Task: estimate the HSEsol result for Ge3Si2C (space group P3m1).
Answer: average DOS within approximately ±0.4 eV of the Fermi level 0.076 states/eV per atom

Q: What does DFT (r2SCAN) give for the point defect Ge_Tl in AgCuTl2Cl6 (space group I4/mmm) (1 in 8)?
A: The average DOS within approximately ±0.4 eV of the Fermi level is 0.240 states/eV per atom.

Task: estimate the N12-SX result for Hf8Al4CN3 (space group P-3m1).
Answer: average DOS within approximately ±0.4 eV of the Fermi level 0.275 states/eV per atom

Task: estimate the vdW-DF-C09 result for MnPt4Pd3 (space group I4/mmm).
Answer: average DOS within approximately ±0.4 eV of the Fermi level 1.216 states/eV per atom, spin polarisation in the vicinity of the Fermi level 16.09 % and maximum spin magnetic moment on a single atom 3.823 μ_B

Q: What does DFT (r2SCAN) give for the point defect Ga_Sn in SrCaNi4Sn2 (space group P-6m2) (1 in 8)?
A: The average DOS within approximately ±0.4 eV of the Fermi level is 0.627 states/eV per atom.

Task: estimate the DFT (r2SCAN) result for the point defect Zn_Al (9-fold site) in La3Cu2Al3 (space group P21/m) (1 in 12).
Answer: average DOS within approximately ±0.4 eV of the Fermi level 0.704 states/eV per atom

Q: What does vdW-DF-cx give for Sr19LaPd8In4 (space group Cm)?
A: The average DOS within approximately ±0.4 eV of the Fermi level is 0.593 states/eV per atom.

Q: What does DFT (PBEsol) give for Ni substituting for Rh in Sr2Rh2Ga3 (space group C2/m) (1 in 8)?
A: The average DOS within approximately ±0.4 eV of the Fermi level is 0.457 states/eV per atom.